Computed values

Zr2MnRh in #123 by DFT (r2SCAN) → average manganese spin moment with its induced spin polarisation included 2.06 Bohr magnetons